Calculated properties

near-interfacial dangling bond on a C atom that replaces a top-layer Si and bonds to three other C atoms in SiO2-covered polar-face 4H-SiC (model 4), 0.9 Å into the 4H-SiC from interface 1, the Si face, (0001), of 4H-SiC against SiO2, total charge 0, reaction: among the atoms of C• + NH3, a step that breaks Si-N and forms C-N; r²SCAN+rVV10 (remark: one path at one site in one model; not checked against measurements); initial-state energy relative to the isolated neutral dangling bond and gas-phase NH3: -0.03 eV
Si DB backed by three Si atoms near the Si(001)/Al2O3 interface, 0.9 Å into the Si from interface 1, the upper (001) face of Si against Al2O3, total charge 0, reaction: Si• + NH3 → Si-NH2 + H; r²SCAN+rVV10 (remark: one path at one site in one model; the bonds that change differ from those named; the released atom ends up bonded, not free; not checked against measurements); initial-state energy relative to the isolated neutral dangling bond and gas-phase NH3: -0.58 eV; transition-state energy relative to the isolated neutral dangling bond and gas-phase NH3: 1.14 eV